First-principles data

1. w-AlN, boron atom occupying an aluminum lattice site neighboring an oxygen atom occupying a nitrogen lattice site, charge -1, C1 but nearly Cs symmetry, local vibrational mode: the only one, in a phonon gap: r2SCAN fraction of the mode's kinetic energy localized on the defect's B atom 0.12, fraction of the mode's kinetic energy on one N atom 1.69 Å from the defect B atom 0.09, KE(N)/KE(mode) for N at 1.67 Å from defect B (higher ratio of 2 such atoms) 0.07, KE(Al)/KE(mode) for Al at 2.20 Å from defect B (higher ratio of 2 such atoms) 0.06, kinetic energy distribution (KED) fraction for the more weakly contributing of 2 N atoms located 1.67 Å from the defect B 0.05, kinetic energy distribution (KED) fraction for the more weakly contributing of 2 Al atoms located 2.20 Å from the defect B 0.05
2. reaction Al(N(CH3)2)I2* → Al(N(CH3)2)I* + I* on Al-terminated D023-ZrAl3(110): r2SCAN+rVV10//rev-vdW-DF2 (remark: the same calculation in rev-vdW-DF2 missed its lab check; no saddle was found on the path; the top lies below the separated reactants or products) Ea along the proposed path (from the adsorbed reactant) -0.05 eV, highest energy on the proposed pathway, relative to the vapour-phase reactant -3.01 eV
3. H interstitial near the Si(001) interface with Si2N2O, 1.0 Å into the Si from interface 1, bonded to 1 Si at charge +1, bonded to 1 Si at charge -1: HISS (remark: one site in one model; includes a wider rearrangement of the stack; its depth differs with its charge; the same calculation in HSE06 missed its lab check) spacing of the (q/q−1) and (q+1/q) charge transition levels, U_eff = ε(q/q−1) − ε(q+1/q), at q = 0 -2.38 eV
4. hydroxylated tetragonal SrTiO3(001) with SrO termination (OH bridging two Sr: 3.3 nm⁻², lattice OH: 3.3 nm⁻²), etch step *Sr + *OH + HF(g) + HF(g) → *Sr-F + HF(g) + H2O(g) (HF turning OH into H2O, with a second HF as the proton's relay, with its F going to Sr), 1.21 nm² cell: r2SCAN+rVV10 (remark: not checked against measurements; no saddle was found; the path doesn't form the gaseous product; the surface is metastable, as it has a lower form) activation barrier from the start of the path 0.00 eV
5. amorphous indium-gallium oxide (2:1 In:Ga), O atom (bonded to 4 In; 3.90 Å from the defect) at interstitial H (charge +1; as a hydroxyl; nearest metals In at 2.3 Å, In at 2.5 Å, In at 2.8 Å, In at 2.8 Å and In at 2.8 Å): LAK on r2SCAN geometries (remark: such values missed their lab check; a learned potential made the glass) oxygen-17 quadrupolar coupling C_Q -3.28 MHz
6. alpha-cristobalite SiO2 (101) surface carrying 4.9 × 10¹⁴ single silanols/cm², band of the Ru-O stretch of OH bonded to Ru (mixed with the skeletal bend at C bonded to O and Ru; skeletal bend at Ru bonded to two C and three O; one mode per cell) at the reacting site after the step O-Ru(C5H5)(CO)2* + H2O → O-Ru(OH)(CO)2* + CpH (earlier: RuCpEt(CO)2 binds at O-H and loses Et as C2H6), 1.6 nm² cell: r2SCAN+rVV10 (remark: such values missed their lab check in r2SCAN+rVV10; the product may have lower forms; less sure, as it couples to atoms that were held) band position (harmonic approximation) 503 cm^-1, ω_harm (D in place of H) 496 cm^-1
7. Ge(100)-(2×1) surface made up of H–Ge–Ge–SH dimers with all SH groups on one side of the row, band of the antisymmetric C-H stretch of CH3 bonded to N (the lower in wavenumber of 2 such; 9 modes per cell) at the reacting site after the step S-H* + Hf(NMe2)4 → S-Hf(NMe2)3* + HNMe2, 1.3 nm² cell: PBEsol (remark: the product may have lower forms) intensity-weighted harmonic frequency ΣI_iω_i/ΣI_i 2922 cm^-1
8. 3C-SiC, iron atom occupying a silicon lattice site, net spin 3 μB at charge +1 and 4 μB at charge 0: HSE06 + one-dimensional multiphonon theory (remark: from an extrapolated curve; such values missed their lab check badly, and real capture can be far faster) hole trapping cross-section at 300 K, direct multiphonon mechanism, trap charge 0 before capture 1.6e-15 cm², hole trapping cross-section at 150 K, direct multiphonon mechanism, trap charge 0 before capture 2e-15 cm², hole trapping cross-section at 450 K, direct multiphonon mechanism, trap charge 0 before capture 1.5e-15 cm², direct multiphonon hole capture coefficient at 300 K for the defect in charge state 0 1.4e-08 cm³/s, apparent activation energy Eσ for hole capture at charge 0, from the cross-section near 300 K 0.00 eV
9. gas-phase protolysis Ru(C2H5)Cp(CO)2 + H2O2 → Ru(OOH)Cp(CO)2 + C2H6: ωB97X-D3(BJ) singlet TS entropy with respect to the isolated reactants (step 1 of 2, 298 K, 1 bar) -159.4 J/(mol K), ΔE_ZPE (separated reactants → transition state of singlet step 1 of 2) -10.1 kJ mol⁻¹
10. aqueous-phase reaction SiF3-SiF3 + HF2⁻ (Si–Si cleavage, Si cluster model), 3 further explicit waters, etchant at 1 mol/L, associative path: PBE0-D3(BJ)/SMD//B3LYP-D4 (remark: this method missed its lab check; no saddle was found, so a constrained structure stands in for it) ΔG_TS1 relative to the sum of the isolated reactants (Si–F bond making, T = 25 °C) -6.7 kJ mol⁻¹
11. bare Al(111) surface, surface Al atom (bonded to 8 Al, and to C of the adsorbate; level with the adsorbate-free surface's top heavy atom; one of 2 alike) beside the adsorbed product of the step Co(C5H5)(CO)* → Co(C5H5)* + CO* (earlier: CoCp(CO)2 dissociates at its bond to CO), coverage 0.91 per nm²: PBEsol ΔSCF on r2SCAN+rVV10 geometries (remark: its lab check passed, but had no case like this; the product may have lower forms) BE(Al 2p3/2) relative to the Fermi edge with single-line experimental calibration 72.58 eV, Al 2p3/2 CLS relative to the substrate component -0.06 eV
12. Ru(0001) with 0.25 ML of O in hcp hollows, (2×2), band of the antisymmetric C-H stretch of CH3 bonded to Ru (2 modes per cell) at the reacting site after the step Pt(MeCp)Me3 → Pt(MeCp)Me2* + Me*, 1.0 nm² cell: PBEsol (remark: such values missed their lab check in r2SCAN+rVV10; the product may have lower forms) intensity-weighted harmonic frequency ΣI_iω_i/ΣI_i 3014 cm^-1
13. stack of 6 MoS2 monolayers in AbA BcB CaC BcB CaC BcB order, sites lettered from the bottom, anions in capitals: LDA (remark: not checked against measurements; the LDA lacks long-range dispersion) layer-layer binding energy per vdW interface 12.56 meV Å⁻²
14. the reaction SiH4* + I* → SiH3* + HI* on Si-terminated Mo5Si3(110): harmonic transition-state theory on r2SCAN+rVV10//rev-vdW-DF2 (remark: the same calculation in rev-vdW-DF2 missed its lab check on barriers; the barrier may be too low, as DFT didn't follow the whole path; a much lower path may exist) log10(kf/s⁻¹) at 200 °C, per site at unit coverages -12.5, log10(kf/s⁻¹) at 300 °C, per site at unit coverages -7.8, log10(kf/s⁻¹) at 400 °C, per site at unit coverages -4.5, log10 of the reverse rate constant in s⁻¹ at 300 °C, per site at unit coverages 3.7
15. Rh(EtCp)(CO)2 adsorbed on Rh(111) precovered with 10.2 H per nm², 1.57 nm² cell: RPBE//rev-vdW-DF2 (remark: the same calculation in rev-vdW-DF2 missed its lab check on clean surfaces; it may split as it lands) change in E_ads with respect to the pristine surface (positive = less strongly bound) 0.26 eV
16. Al(CH3)3 on Cl/Mo(321) at an Cl precoverage of 7.2 atoms/nm², 1.11 nm² cell: rev-vdW-DF2 (remark: an adsorbed state may be short-lived) q_ads (Bader) -0.10 e, work function shift upon adsorption -0.22 eV, ω_max of the adsorbate (harmonic) 3045 cm^-1